r2SCAN+rVV10 run on Ir adatom on porous free-standing graphene lacking one six-atom ring, the 6 dangling-bond edge atoms each capped by one H (remark: not checked against measurements; a trap on the path costs more to leave; leaving the opening costs more) finished: Eb for penetration through the sheet, from the landing site = 0.41 eV
DFT (r2SCAN) run on titanium disilicide (TiSi₂) [Cmcm, #63], vacant silicon site, Si site, Wyckoff 4c, nearest neighbor Si, dNN = 2.38 Å finished: relaxation volume in a 216-site supercell = -3.3 Å3, minimum distance between the vacant lattice site and Si = 2.04 Å
hybrid DFT (HSE06) run on Hf₀.₅Zr₀.₅O₂ (polar orthorhombic Pca2₁) doped with Co on 9.38% of the cation sublattice and charge-balanced by vacancies on 4.69% of O sites, zero stress, single Zr₁₅Hf₁₄Co₃O₆₁ SQS, single domain, axis 1 ∥ long axis, axis 3 ∥ P (fluorite reference) (remark: not checked against measurements) finished: elastic modulus C11 = 308 GPa, elastic modulus C22 = 374 GPa, elastic modulus C33 = 375 GPa, elastic modulus C23 = 125 GPa, elastic modulus C13 = 100 GPa, elastic modulus C12 = 126 GPa
a collision-limit estimate on ωB97M(2)//PBE0-D3(BJ) run on gas-phase reaction V(NtBu)(OiPr)3 → V(NtBu)(OiPr)2 + OiPr (remark: not checked against measurements) finished: upper-limit estimate of log10(k∞ / s⁻¹) at T = 200 °C = -22.2, upper-limit estimate of log10(k∞ / s⁻¹) at T = 300 °C = -14.6, upper-limit estimate of log10(k∞ / s⁻¹) at T = 400 °C = -9.3
a collision-limit estimate on ωB97M-V//PBE0-D3(BJ) run on gas-phase reaction GeCl3Br → GeCl2Br + Cl (remark: not checked against measurements) finished: upper-limit estimate of log10(k∞ / s⁻¹) at T = 200 °C = -22.3, upper-limit estimate of log10(k∞ / s⁻¹) at T = 300 °C = -15.3, upper-limit estimate of log10(k∞ / s⁻¹) at T = 400 °C = -10.5
HSE06 ΔSCF on r2SCAN+rVV10 geometries run on β-Si3N4(0001) with 6.0 NH2 and 6.0 NH per nm², surface N atom (bonded to H and Si, and to Hf of the adsorbate; 0.1 Å above the adsorbate-free surface's top heavy atom; one of 2 alike) beside the adsorbed product of the step N-H* + N-Hf(NEtMe)3* → (N)2Hf(NEtMe)2* + HNEtMe (earlier: Hf(NEtMe)4 binds at N-H and loses NEtMe as HNEtMe), coverage 0.67 per nm² (remark: its lab check passed, but had no case like this; the product may have lower forms) finished: BE(N 1s) relative to E_vac of the surface prior to adsorption (single-line experimental calibration) = 400.57 eV, N 1s BE shift from the substrate signal = 0.13 eV
hybrid DFT (HSE06) run on zinc blende Si₀.₅Ge₀.₅, vacant germanium site, an ordered alloy, charge -2, spin 1, about D2d symmetry, nucleus: Ge with 4 Si at 2.41 to 2.51 Å, 2.51 Å from the atom with the most spin, mean of 4 alike (remark: a lower, rearranged state exists; the state is in doubt; the isotropic part lacks core polarization) finished: ⁷³Ge A-tensor principal component with the smallest absolute value = -15.8 MHz, ⁷³Ge principal hyperfine coupling constant of intermediate magnitude = -16.4 MHz, principal component of A(⁷³Ge) with the largest absolute value = -20.7 MHz
HSE06 (partly with r2SCAN force constants) + T-matrix and Boltzmann transport run on diamond-cubic Ge [Fd-3m], Y on Ge's site, charge -1, Y relaxed off the site, no free-carrier scattering, 1e20 defects/cm³ (remark: the same calculation in r2SCAN missed its lab check on dopants that give free carriers; from a small supercell, whose images affect the defect strongly; rough, as an atom is too loosely held to be harmonic) finished: κ_lat(200 K) = 30.2 W/m-K, κ_lat(400 K) = 19.5 W/m-K, κ_lat(600 K) = 14.9 W/m-K
CCSD(T)//ωB97X-D3(BJ) run on gas-phase dissociative ionization e⁻ + HfCp → Hf + Cp⁺ + 2 e⁻ (remark: not checked against measurements; spin-contaminated; an atom's spin-orbit lowering may be too small) finished: Eth (thermochemical, 0 K) = 12.76 eV
r2SCAN+rVV10 run on bare monoclinic ZrO2(-111), N atom (bonded to 2 C and Hf, and to Zr of the surface; one of 2 alike) of intact adsorbed Hf(NEtMe)4, coverage 0.75 per nm² finished: shortest N–C bond = 1.46 Å, largest bond length d(N–C) = 1.47 Å, bond length d(N-Hf) = 2.24 Å, nitrogen–zirconium bond distance to the surface = 2.32 Å, height relative to the topmost heavy atom of the surface before adsorption = 1.4 Å
RPBE//rev-vdW-DF2 run on reaction Ru(CH2CHCHCH2)(PhEt)* → Ru(CH2CHCHCH2)* + PhEt* on Ru(10-15), PhEt: ethylbenzene (remark: this method puts whole depositions too far uphill) finished: ΔEr (each adsorbed species calculated separately) = -1.52 eV
r2SCAN+rVV10//rev-vdW-DF2 run on *SiHCl₂ → *SiHCl + *Cl over W(110) (remark: the same calculation in rev-vdW-DF2 missed its lab check; the saddle is mainly another motion than the bond's breaking) finished: barrier height from the adsorbed reactant to the transition state = 0.00 eV
DFT (r2SCAN) run on 2H-aluminium nitride, substitutional tantalum impurity at the aluminum site (remark: the spin is unsure) finished: no. of unpaired electrons for defect charge +2 = 0.0, no. of unpaired electrons for defect charge +1 = 1, no. of unpaired electrons for defect charge 0 = 2, no. of unpaired electrons for defect charge -1 = 3, μ_Ta in the PAW sphere at defect charge state q = +1 = 0.64 μ_B, μ_Ta in the PAW sphere at defect charge state q = 0 = 1.19 μ_B
transition-state theory on rev-vdW-DF2//r2SCAN+rVV10 run on Si(001)-(2×1) with H on the surrounding sites and one Sb atom in the nearest non-bonded equivalent top-layer site, reaction SiHCl3(g) → SiHCl2* + Cl* (dissociative adsorption) at the two atoms of one dimer (bare Si and bare Si), hydrogen-free antimony atom, 2.36 nm² lateral cell (remark: r2SCAN+rVV10 missed its lab check on barriers) finished: log10(rate/s⁻¹) per free site from the gas at 1 Torr, 400 °C = 2.1, log10(rate/s⁻¹) per free site from the gas at 1 Torr, 600 °C = 1.9, log10(rate/s⁻¹) per free site from the gas at 1 Torr, 800 °C = 1.9, log10(rate/s⁻¹) per free site from the gas at 1 Torr, 1000 °C = 1.9, common logarithm of the rate constant in s⁻¹ for the adsorbed reactant to cross the barrier at 400 °C = 10.4, common logarithm of the rate constant in s⁻¹ for the adsorbed reactant to cross the barrier at 600 °C = 10.7
LAK on r2SCAN geometries run on a-InGaZnO₄ at a low density of 5.24 g/cm³, O atom (bonded to 2 Ga and 1 Zn; 1.96 Å from the defect) at interstitial H (charge -1; as a hydroxyl; nearest metals Ga at 2.5 Å, Ga at 2.7 Å, In at 2.7 Å, Ga at 3.3 Å and Zn at 3.3 Å) (remark: such values missed their lab check; a learned potential made the glass; metals trap two of the electrons, and in HSE06 such forms are almost never as stable as charge +1; includes a lasting rearrangement of the glass) finished: electric quadrupole coupling constant C_Q of the O-17 nucleus = -3.54 MHz
rev-vdW-DF2 run on Mo in place of one Al atom 5.4 Å below the Al-terminated Al3Ti(110) surface (remark: this method missed its lab check on pure metals) finished: substitution energy of Mo for Al relative to bulk Mo and bulk Al = 1.28 eV